First-principles data

Crystal, Space group, Functional, VB1–VB2 splitting [eV]
In₃SbS₆, #11, r2SCAN+rVV10, 0.06
K₂Pd(SeO₄)₂, #2, DFT (r2SCAN), 0.02
K₅AuPoO₂, #123, r2SCAN+rVV10, 0.00
FrRa₂Zn₂F₉, #160, DFT (r2SCAN), 0.00
C₁₂H₁₄N₄O₃, #2, r2SCAN+rVV10, 0.04
S₂O₅F₂, #114, r2SCAN+rVV10, 0.00
Ca₄Bi₂O₉, #165, DFT (r2SCAN), 0.00
yellow-phase caesium lead iodide, -, r2SCAN+rVV10, 0.00